Compound & Symmetry & Theory & Density ρ [g cm⁻³] & avg. NN distance r$_{NN}$ [angstrom] & Unit cell dimension a [angstrom] & avg. NN distance at the Tl site (12 neighbors) [angstrom] \\
\hline
cubic Tl$_{2}$SiCl$_{6}$ & Fm$\bar{3}$m & HSE06 hybrid DFT & 4.454 & 2.501 & 9.895 & 3.508 \\